Compound	Space group	Theory	Remark	Energy relative to the I4 ordering [meV/atom]
Sr2TaNbN2O4	P4bm	HSE12s	doubtful: it includes the strain energy of another functional's geometry	-0.147